DFT results

## Si(100)-(2×1), with one NH2 and one H on each dimer, and every NH2 on the same side of the row versus amorphous SiO2 with 4.1 OH per nm², initial uptake of HfCl4 with no inhibitor, precursor pressure at the surface 10 Pa
transition-state theory on r2SCAN+rVV10 (no better than guessing on published processes) results
remark: this method missed its lab check on sticking probabilities; first steps on ideal surfaces, not a film's selectivity; one patch of a glass that a learned potential made; the limits are for a further step that takes 1 s or no time; the slab has a lower form; this approach missed its lab check on selectivity; uptake on nitrided Si is rough
lower limit of log10 of the uptake rate on nitrided Si over that on SiO2 (250 °C): -1.6
upper limit of log10 of the uptake rate on nitrided Si over that on SiO2 (250 °C): 0.0